Calculated properties

Compound, Space group, Functional, "Electrons per atom (filled shells, Mo 4d)", "Band centre from the Fermi level (filled shells, Mo 4d) [eV]", "Electrons per atom (filled shells, Mn 3d)", "Band centre from the Fermi level (filled shells, Mn 3d) [eV]", "Electrons per atom (filled shells, P 3p)", "Band centre from the Fermi level (filled shells, P 3p) [eV]"
MoMnP, "P-62m, no. 189", r²SCAN, 5.5, -3.10, 5.8, -2.60, 3.6, -5.69